At the r2SCAN+rVV10 level, P on Bi's site in BiSbTe3 in P2/m (an ordered alloy) shows a distance from the P atom to its nearest neighbour, Te (charge 0) of 2.63 Å and a displacement of the P atom from the lattice site (charge 0) of 0.11 Å.